Simulation summary

Crystal  Case  Theory  Remark  Result
oxygen vacancy in amorphous InGaZnO4  averaged over 5 sites with 1 In and 3 Zn around the O site  HSE06  a learned potential made the glass; probably too shallow; leaves out levels buried in the valence band; some of its traps are shallow in r2SCAN, and may ionise in a larger cell  ε_def − E_CBM (occupied Kohn-Sham level), q = 0 -1.05 eV
an O vacancy holding one H in amorphous In-Ga-Zn oxide (In:Ga:Zn = 1:3:6)  mean over sites  HSE06 (relaxed in HSE06)  a learned potential made the glass; not checked against measurements; leaves out levels buried in the valence band, so may be too shallow; some of its traps are shallow in r2SCAN, and may ionise in a larger cell  ε_def − E_CBM (occupied Kohn-Sham level), q = -1 -1.14 eV